DFT results

When Pm-3m TiTc(100) on R-3m KPrTe2(10-14) is calculated with r2SCAN+rVV10, the shortest film–substrate distance is 2.70 Å and the interface dipole barrier is 0.46 eV. When Fd-3m carbon(111)/C2/c strontium germanate (10-1) is calculated with r2SCAN+rVV10, the shortest film–substrate distance is 1.40 Å.